crystal & case & functional & remark & electron collisional ionisation rate coefficient in a Maxwellian plasma with kT_e = 2 eV [m³/s] & electron collisional ionisation rate coefficient in a Maxwellian plasma with kT_e = 3 eV [m³/s] & electron collisional ionisation rate coefficient in a Maxwellian plasma with kT_e = 5 eV [m³/s] & electron collisional ionisation rate coefficient in a Maxwellian plasma with kT_e = 10 eV [m³/s] \\
\hline
gaseous GeF4(NMe3) & name: tetrafluoro(trimethylamine)germanium & binary-encounter-Bethe (BEB) theory on G0W0 levels//ωB97X-D3(BJ) & not checked against measurements & 8.5e-17 & 1.2e-15 & 1.2e-14 & 8.6e-14 \\
gaseous MoO2H(iPr-amd) & name: (N,N'-diisopropylacetamidinato)hydridodioxomolybdenum & binary-encounter-Bethe (BEB) theory on G0W0 levels//ωB97X-D3(BJ) & not checked against measurements & 6.7e-16 & 5.8e-15 & 4.1e-14 & 2.2e-13 \\
gaseous ScCl3(SMe2) & name: trichloro(dimethyl sulfide)scandium & binary-encounter-Bethe (BEB) theory on G0W0 levels//ωB97X-D3(BJ) & not checked against measurements & 4.9e-16 & 4.6e-15 & 3.2e-14 & 1.7e-13 \\
gaseous ZnS & name: zinc monosulfide & binary-encounter-Bethe (BEB) theory on G0W0 levels//ωB97X-D3(BJ) & not checked against measurements & 7.8e-16 & 4.5e-15 & 2.1e-14 & 8.1e-14 \\